DFT-r2SCAN run on CaBeAl₃ intermetallic [I4mm, no. 107] finished: ρ = 2.36 g/cm³, ΔE vs. competing phases = 2 meV/atom, total density of states (TDOS) at E_F = 0.21 per eV per atom